DFT results

[DFT-r2SCAN] orthorhombic PdBa4Si3 [Pmm2]: V/N = 32.0 Å^3/atom
[DFT-r2SCAN] orthorhombic GaInAg2Sr [Imm2]: small-sphere absorption in water over the 400–700 nm range = 22 μm²/μm³, small-sphere absorption in water over the 700–1350 nm range = 5.5 μm²/μm³
[DFT-r2SCAN] cubic InNiCoTi [F-43m]: small-sphere absorption in water over the 400–700 nm range = 9.9 μm²/μm³, small-sphere absorption in water over the 700–1350 nm range = 3.0 μm²/μm³
[DFT-r2SCAN] trigonal Y2LaP3 [P-3m1]: B0 = 84 GPa